compound  functional  remark  shortest bond from adsorbate Ta to surface N [Å]  shortest bond from adsorbate Ta to surface Ta [Å]  shortest bond from adsorbate I to surface Ta [Å]  shortest bond from adsorbate N to surface Ta [Å]  longest Ta-I bond length within the adsorbate [Å]  Ta-N bond length within the adsorbate [Å]
Ta(NH2)I2 adsorbed on N-terminated ε-TaN(10-11)  rev-vdW-DF2  some starts fell apart, so it may be short-lived  2.15  2.75  2.91  2.19  2.78  2.19